Calculated properties

We ran r2SCAN on HfPdAu₂ [#59] and found that its formation enthalpy is -0.65 eV atom⁻¹.

When YPt₄Sn₁₂ [#204] is calculated with r2SCAN, the reflectivity at 450 nm is 61 %, the reflectivity at 550 nm is 62 %, the reflectivity at 633 nm is 58 % and the reflectivity at 650 nm is 58 %.

When TlNiInF6 [P312] is calculated with r2SCAN+U, the formation enthalpy is -2.45 eV atom⁻¹.

We ran r2SCAN on Pd₂Cu₂Sb [#166] and found that its plasma frequency is 6.77 eV, its rms electron group velocity at E_F is 8.74 ×10⁵ m/s, its ρ_0 × λ is 9.65 ×10⁻¹⁶ Ω m², its minimum unscreened plasma frequency is 5.70 eV, its ω_p,max is 7.25 eV and its ρ_0λ along the best axis is 8.58 ×10⁻¹⁶ Ω m².

We ran r2SCAN on K₄As₂O₅ [#8] and found that its electron effective mass at 8° from [101] is 0.85 m_e, its m_e*[010] is 3.0 m_e and its electron effective mass at 21° from [10−1] is 6.0 m_e.

When LiPb₂B₅O₁₀ [#11] is calculated with r2SCAN, the electron effective mass along a direction 11° from the reciprocal axis c* is 0.72 m_e, the m_e*[010] is 0.73 m_e and the m_e* at 11° from a is 0.78 m_e.

We ran r2SCAN on La₂RhAu₃Ge₄ [#115] and found that its hyperbolic bandwidth is 0.00 eV and its mean imaginary part of the interband dielectric function from 800 to 2500 nm is 30.

When Tl₂UTe₃ [#12] is calculated with HSE06, the calculated E_gap is 0.98 eV.

When ZrTa₅Ru₆ [#10] is calculated with r2SCAN, the absorptive part of the interband relative permittivity at 3 eV is 25 and the absorptive part of the interband relative permittivity at 5 eV is 15.

When C₁₃H₁₃NOS [#7] is calculated with r2SCAN+rVV10, the formation enthalpy is -0.10 eV atom⁻¹.

We ran r2SCAN on SrAuZn2Sn [I4mm] and found that its modulus of rigidity is 24.1 GPa, its modulus of elasticity is 64.3 GPa, its Poisson's ratio is 0.33, its ρ_calc is 7.83 g/cm3, its bulk modulus of elasticity is 64.2 GPa and its universal anisotropy index A^U is 0.66.

We ran r2SCAN on BaGaSbO5 [C2/c] and found that its electric field gradient V_zz at Ba is 21.1 ×10²¹ V/m², its electric field gradient asymmetry η at the barium nucleus is 0.10, its abs(C_Q) for Ba is 121 MHz, its highest Ba NQR frequency is 60.4 MHz, its electric field gradient V_zz at Ga is -1.92 ×10²¹ V/m² and its electric field gradient asymmetry η at the gallium nucleus is 0.75.

When Y4SnSb2 [I-42d] is calculated with r2SCAN+rVV10, the 5s orbital population per Sb atom (occupied states) is 1.5, the mean energy of the filled antimony 5s states measured from the Fermi level is -9.90 eV, the 5p orbital population per Sb atom (occupied states) is 3.8 and the mean energy of the filled antimony 5p states measured from the Fermi level is -3.12 eV.

When BaAgIn₂ [#166] is calculated with r2SCAN, the formation enthalpy is -0.41 eV atom⁻¹.

We ran r2SCAN+rVV10 on La₆Au₂NS [#14] and found that its D(E_F) is 0.78 per eV per atom.

When antimony-121 Mössbauer spectra of Ni₂Mn₃Sb(PO₄)₆ [#1] is calculated with r2SCAN, the Sb Mössbauer isomer shift with respect to InSb is 9.45 mm/s, the Mössbauer quadrupole coupling of antimony is 0.97 mm/s, the electric field gradient V_zz at Sb is 2.22 ×10²¹ V/m² and the electric field gradient asymmetry η at the antimony nucleus is 0.98.